{"compound": "Y3ScO6", "space_group": "Ia-3", "method": "r²SCAN", "elastic constant (C11) [GPa]": 233, "elastic constant (C12) [GPa]": 113, "elastic constant (C44) [GPa]": 76.3}
{"compound": "HfZrGe2O8", "space_group": "I-4m2", "method": "r²SCAN", "electron mass (in the ab plane) [m_e]": 0.66, "electron mass (along c) [m_e]": 0.44}
{"compound": "Ru3Al2Si3", "space_group": "P-1", "method": "r²SCAN", "electrons per atom (filled shells, Ru 4d)": 7.6, "band centre from the valence band top (filled shells, Ru 4d) [eV]": -3.54, "electrons per atom (filled shells, Al 3p)": 2.0, "band centre from the valence band top (filled shells, Al 3p) [eV]": -4.83, "electrons per atom (filled shells, Si 3p)": 2.6, "band centre from the valence band top (filled shells, Si 3p) [eV]": -4.89}
{"compound": "TiTa2C3", "space_group": "Immm", "method": "r²SCAN", "quadrupole coupling size (Ta) [MHz]": 125, "highest NQR line (Ta) [MHz]": 24.1}
{"compound": "Ta4C2SbAs", "space_group": "P-6m2", "method": "r²SCAN", "states at the Fermi level per eV per atom of its element (Ta 5d)": 0.67, "states at the Fermi level per eV per atom of its element (C 2p)": 0.079, "states at the Fermi level per eV per atom of its element (Sb 5s)": 0.021, "states at the Fermi level per eV per atom of its element (Sb 5p)": 0.27, "states at the Fermi level per eV per atom of its element (As 4s)": 0.013, "states at the Fermi level per eV per atom of its element (As 4p)": 0.11}
{"compound": "C10H5FN2", "space_group": "P-1", "method": "r²SCAN+rVV10 shifted to the HSE06 gap", "refractive index at long wavelengths": 1.91, "electronic permittivity": 3.64, "refractive index at 589 nm": 2.05, "birefringence at long wavelengths": 0.759, "birefringence at 589 nm": 1.011, "onset of direct absorption at 1 per μm [eV]": 3.16}
{"compound": "Hf3TiV8", "space_group": "Cm", "method": "r²SCAN", "field gradient Vzz (Ti) [×10²¹ V/m²]": -2.81, "field gradient's asymmetry (Ti)": 0.22, "quadrupole coupling size (Ti) [MHz]": 16.8, "highest NQR line (Ti) [MHz]": 3.58}
{"compound": "RbRaUO4", "space_group": "I4mm", "method": "r²SCAN+U", "sizes of spin moments (with spin-orbit coupling, U) [μB]": 0.81}
{"compound": "CaHfRh2", "space_group": "P4/mmm", "method": "r²SCAN", "remark": "metallic, and in good metals electrons carry most of the heat", "bulk over shear modulus": 2.34, "longitudinal sound speed [km/s]": 4.33, "transverse sound speed [km/s]": 2.26, "mean sound speed [km/s]": 2.53, "Debye temperature [K]": 284, "minimum lattice thermal conductivity [W/(m K)]": 0.70}
{"compound": "CeCoH6", "space_group": "R-3m", "method": "r²SCAN", "nearest neighbours (Co–H) [Å]": 1.51, "nearest neighbours (Ce–H) [Å]": 2.47}
{"compound": "Fr3KTe2O8", "space_group": "P-3m1", "method": "r²SCAN", "hole mass (in the ab plane) [m_e]": 11, "hole mass (along c) [m_e]": 4.0}
{"compound": "Ni2ZnGe2", "space_group": "P-3m1", "method": "r²SCAN", "resistivity times mean free path along worst axis [×10⁻¹⁶ Ω m²]": 17.1}